First-principles data

HgTaS₂ (space group R-3m), structure optimized with r2SCAN | PBEsol + Boltzmann transport with a constant relaxation time (remark: the same calculation in r2SCAN missed its lab check on Hall coefficients for a constant mean free path; without dispersion, so weakly bound layers or chains may lie too far apart; the lattice has imaginary phonons at 295 K in one or more functionals; so anisotropic that a polycrystal's value can lie far from the mean) | ordinary low-field Hall coefficient RH for B ∥ a at 295 K (negative for electrons): -0.259 ×10⁻¹⁰ m³/C | RH (ordinary, B → 0, B ∥ c, T = 295 K, negative if electron-like): -2.83 ×10⁻¹⁰ m³/C | direction-averaged initial slope dρ_H/dB of the ordinary Hall resistivity at 295 K (negative if electron-like): -1.11 ×10⁻¹⁰ m³/C